1. wurtzite gallium mononitride (P63mc, No. 186), vacancy–Sc complex (V_{Ga}–Sc_{Ga}), charge 0, spin 3/2, about Cs symmetry, nucleus: Ga with 4 N at 1.93 to 1.95 Å, 1.93 Å from the atom with the most spin, mean of 2 alike: HSE06 (remark: the isotropic part lacks core polarization) Fermi contact term for ⁶⁹Ga -33.4 MHz, Ga-69 dipolar hyperfine constant A_dip (A∥ = A_iso + 2A_dip) 0.26 MHz
2. monoclinic gallium sesquioxide, Tc dopant on a Ga site, charge +1, spin 3/2, on the Ga site with 6 O at a mean 2.00 Å, about Cs symmetry, nucleus: Ga with 6 O at 1.92 to 2.13 Å, 3.1 Å from the atom with the most spin, mean of 2 alike: PBEsol on HSE06 geometries (remark: the isotropic part lacks core polarization) Fermi contact term for ⁶⁹Ga 51.4 MHz, Ga-69 dipolar hyperfine constant A_dip (A∥ = A_iso + 2A_dip) 1.41 MHz